Computed values

| compound | symmetry | case | functional | result | experiment |
|---|---|---|---|---|---|
| MgLa4Ag2Zn | R-3m | +1% uniaxial strain along [0001], other dimensions held | r2SCAN | calculated E_g 0.00 eV | - |
| YIrH6 | R-3m | - | HSE06 | calculated direct band gap 3.775 eV | - |
| BaSrLa2CoTe2O12 | R3 | - | HSE06 | calculated E_g 4.06 eV | - |
| 27H-SiC | P3m1 | +1% uniaxial strain along [11-20] | HSE06 | calculated direct band gap 4.053 eV; E(ε) − E(0) 1.566 meV per atom; uniaxial stress (+ tensile, − compressive) 4.847 GPa | unstrained SiC (cubic, F-43m): smallest direct gap 6.0 eV (300 K) |